- aqueous [Al(H3SiO4)(OH)(H2O)4]⁺, octahedral, singlet, ligand bound by 1 O, protonated at O ×3; ligand, in any protonation state: silicate: B3LYP-D4/C-PCM with 12 explicit outer waters average Al–O(ligand) bond length 1.831 Å, Al–O(H) bond length (avg.) 1.834 Å, mean bond length ⟨Al–Ow⟩ 1.969 Å, hydrogen-bond number NHB (donor: solute, acceptor: outer waters) 8, count of accepted hydrogen bonds from outer-sphere water 6